DFT results

[r²SCAN+rVV10//rev-vdW-DF2] reaction Rh(CH2CHCHCH2)(Cp)* + O* → Rh(CH2CHCCH2)(Cp)* + OH* on Rh(211) precovered with 7.9 O per nm², A = 1.78 nm² (remark: the same calculation in rev-vdW-DF2 missed its lab check on clean surfaces' barriers; the barrier may be too high, as the path starts above the reactants' lowest state; the layer rearranges into a higher form than its reference, and a lower one may exist; the slab's lower magnetic state isn't used; the clean surface's cell may differ in width; it binds differently on the clean surface): ΔEa,app (covered − clean), with gas-phase reference states = 3.20 eV
[r²SCAN + one-dimensional multiphonon theory with HSE06 coupling] α-Al2O3 [R-3c], Mo on Al's site, net spin 2 μB at charge -1 and 1 μB at charge -2 (remark: such values missed their lab check badly, and real capture can be far faster): direct multiphonon electron capture cross-section at 300 K, charge state -1 = 1.9e-22 cm²
[r²SCAN on HSE06 geometries] cubic yttrium oxide, (N_O–N_O) defect complex, charge +2, spin 1, about C2 symmetry, nucleus: N with 1 N at 1.27 Å and 3 Y at 2.36 to 2.58 Å, part of the defect and with the most spin, mean of 2 alike: ¹⁴N nuclear quadrupole coupling constant = 0.90 MHz, Voronoi spin population of the atom = 0.847 electrons
[RPBE] Cu-for-Al substitution at the coincidence-site-lattice interface of RuAl(110) with O-terminated α-quartz SiO2(0001), one impurity atom per 1.26 nm², near-coincidence match of 10:6 surface cells, in-plane rotation 0°, misfit accommodated by straining SiO2 1.1% and -1% (remark: not checked against measurements; an idealized interface, with no sites tried inside the SiO2; the partner has distorted; the host has moments that may be an artifact; the interface was relaxed in a higher electronic state): minimum segregation energy over all sites, relative to a substitutional site in bulk RuAl (negative if bound) = -0.78 eV
[LAK on r²SCAN geometries] heavily silicon-doped BP (F-43m, 2.7×10²¹ dopant atoms/cm³ on 6.25% of the boron sites), neutral dopants on a regular lattice, r2SCAN cell of the dopant-free crystal, SOC off (remark: the same calculation in HSE06 missed its lab check): calculated bandgap shift upon doping, measured between the host-like band edges = -0.131 eV
[r²SCAN+rVV10] AlN(0001), with NH2 on three in four of the top Al atoms and NH3 on the rest, F atom (no bond to the surface; accepting 2 H bonds from N) of reacted ClF3 (split into ClF2 (with no bond to the surface) and F (on H)), coverage 1.00 per nm² (remark: the slab has an unscreened polarization field; other products may be lower): shortest d(H···A) of the accepted N–H···A hydrogen bonds = 1.58 Å, height h above the top non-H atom of the adsorbate-free slab = 2.0 Å
[RPBE//rev-vdW-DF2] SiH3Cl on Si-terminated CoSi2(111) with 1.3 iPr-amd nm⁻² preadsorbed, 1.49 nm² cell, iPr-amd: N,N'-diisopropylacetamidinate (remark: the same calculation in rev-vdW-DF2 missed its lab check on clean surfaces; the clean surface's cell may differ in width): coverage-induced change in adsorption energy from the clean surface (positive if weaker) = 0.29 eV
[LAK on r²SCAN geometries] amorphous In-Ga-Zn oxide (In:Ga:Zn = 1:1:2), O atom (bonded to 2 In and 2 Zn; 3.63 Å from the defect) at an O vacancy holding one H (charge +1; as H on metal; the missing O was bonded to 1 Ga and 2 Zn; nearest metals Ga at 1.9 Å, Zn at 1.9 Å, Zn at 2.5 Å, Ga at 3.3 Å and Zn at 3.4 Å) (remark: such values missed their lab check; a learned potential made the glass): ¹⁷O QCC (C_Q) = 3.16 MHz
[r2SCAN] SiO2 on Si(001) (model 3), Si dangling bond (backed by three Si, a centre of the Pb family) with added CH3 near the interface, 0.9 Å into the Si from interface 1 (remark: one site in one model; the site was built around H, so may be tight; a lower structure may be missing; its depth differs with its charge; not checked against measurements): passivation reaction energy (negative if exothermic) exchanging atoms with graphite and H2 molecules (Fermi level at mid-gap of Si) = -1.84 eV, reaction energy ΔE of defect + CH4 → passivated defect + 1/2 H2 (Fermi level at Si midgap, negative when exothermic) = -0.60 eV
[HSE06 on r²SCAN geometries] amorphous In-Ga-Zn oxide (In:Ga:Zn = 4:1:1), O atom (bonded to 2 In and 1 Ga; 2.62 Å from the defect) at interstitial H (charge -1; as a hydroxyl; nearest metals In at 2.5 Å, In at 2.5 Å, Zn at 2.5 Å, In at 2.8 Å and In at 3.0 Å) (remark: such values missed their lab check; a learned potential made the glass; metals trap two of the electrons, and in HSE06 such forms are almost never as stable as charge +1; includes a lasting rearrangement of the glass): ¹⁷O QCC (C_Q) = 4.87 MHz
[RPBE//rev-vdW-DF2] *HCOOH → *COOH + *H on Ru(0001) predosed with oxygen to 9.8 atoms nm⁻², A = 1.02 nm² (remark: not checked against measurements): ΔE of reaction with adsorbates at infinite separation = 0.33 eV
[BEEF-vdW on rev-vdW-DF2 geometries] bare Co(0001), ordered monolayer of the phosphonic acid C10H6F17O3P (R-PO(OH)2 → RPO3* + H2, R = 1H,1H,2H,2H-perfluorodecyl), 2.72 molecules per nm², 1 per cell (remark: this kind of calculation missed its lab check; such changes were mostly too negative): WF shift vs. uncoated substrate = 0.91 eV
[r2SCAN] ZrO2 (Pca2₁), film orientation (011), biaxial strain +3%, switching mode uniform, path with polar and spacer layers exchanged (remark: not checked against measurements): ferroelectric polarization Ps along c, half of the total reversal 2P_s = 40.0 μC cm⁻²
[r2SCAN] amorphous GaZnO_x (Ga/Zn = 2/1), O atom (bonded to 2 Ga and 1 Zn; 3.11 Å from the defect) at interstitial H (charge -1; as a hydroxyl; nearest metals Ga at 2.5 Å, Ga at 2.7 Å, Ga at 3.1 Å, Ga at 3.3 Å and Ga at 3.3 Å) (remark: such values missed their lab check; a learned potential made the glass; metals trap two of the electrons; includes a lasting rearrangement of the glass): ¹⁷O QCC (C_Q) = 4.28 MHz, asymmetry ηQ of the quadrupole coupling tensor = 0.51
[RPBE on r²SCAN geometries] P on Ta's site in amorphous TaC, mean over sites (remark: not checked against measurements; a learned potential made the glass): E_sub (vs. bulk P and bulk Ta) = 2.95 eV
[r2SCAN] AlAs [F-43m], cleavage on the (111) plane, cut between atomic planes 2.46 Å apart, with Al outermost on one side and As on the other: bonds cut per unit area of the cleavage plane = 7.2 per nm², constrained (uniaxial-strain) modulus M normal to the plane = 154 GPa
[HSE06-D3(BJ)//r²SCAN+rVV10] monolayer MoS2, with one top S in 16 missing, reaction ZnEt2 → ZnEt* + Et* (dissociative adsorption), surface supercell of 1.40 nm² (remark: not checked against measurements): adsorption energy before reaction (negative if bound) = -0.83 eV, reaction energy relative to the separated reactants, product at the best site found = -0.25 eV
[rev-vdW-DF2] SiH3 adsorbate on the Co/Si-terminated CoSi(100) surface carrying 1.9 C2H5C5H4 per nm², A = 1.56 nm²: net Bader charge of the adsorbate = 0.02 e, work function shift upon adsorption = 0.06 eV, largest harmonic frequency of the adsorbed species = 2097 1/cm
[LDA] monolayer NbOClBr in the NbOI2 structure, Cl on the upper side and Br on the lower side, antipolar form, alternate rows of cells reversed, at the polar phase's lattice (remark: not checked against measurements): E − E_polar = 0.1 meV per 8-atom cell
[r²SCAN molecular dynamics] Si0.5Ge0.5(100)-(2×1), with one H on each dimer atom, then modified (added O: 13.1 per nm²), recoil ejection of OH from the surface, kick along the outward normal to the group OH as a whole, which has 1 O-Si bond to the surface and whose O lies 0.26 Å below the highest atom, 1.22 nm² cell at 0 K, one trajectory after a recoil of 7.268 eV: strongest force attracting the OH species back towards the surface = 4.79 eV/Å, OH displacement along the outward normal at peak force = 0.45 Å, angle between the OH velocity and the surface normal at the moment of escape = 19 degrees, in-plane translational energy of OH on leaving the surface = 0.09 eV, rotational and vibrational kinetic energy of OH on leaving the surface = 0.01 eV, slab kinetic energy as OH clears the surface = 0.31 eV
[r2SCAN] interstitial La in amorphous Y2Si2O7, Fermi level in the centre of the gap (remark: not checked against measurements; a learned potential made the glass): equilibrium charge state = 3 e
[HSE06] O vacancy in amorphous In2O3 (in cells of 150 atoms) (remark: a learned potential made the glass; probably too shallow; leaves out levels buried in the valence band; some of its traps are shallow in r2SCAN, and may ionise in a larger cell): standard deviation across sites of the occupied Kohn–Sham defect state energy, in the 0 charge state = 0.33 eV
[ωB97M-V/SMD//B3LYP-D4] first transition state in the aqueous cleavage of the Si-F bond of Si(OH)3-F by water, 2 further explicit waters, in pure water, associative path; at this point: Si-O forms: Si-F Wiberg bond order (bond to the leaving group) = 0.56, IAO charge on the central Si atom = 1.96 e, net atomic charge of the leaving F from IAO population analysis = -0.62 e, WBI(Si–O, forming) = 0.22
[HSE06] orthorhombic Hf0.5Zr0.5O2(100) slab supported on non-crystalline SiO2, Zr atom (bonded to 6 O at 2.08 to 2.45 Å and 1 F at 2.16 Å; bonded to the added F; 1.8 Å into the orthorhombic Hf0.5Zr0.5O2 from the interface) at an O vacancy with added F (charge -1; 0.7 Å into the orthorhombic Hf0.5Zr0.5O2 from the interface) in a stack (remark: one small model of the interface; the alloy is an ordered stand-in): zirconium partial atomic charge (IAO scheme, ground state) = 1.27 e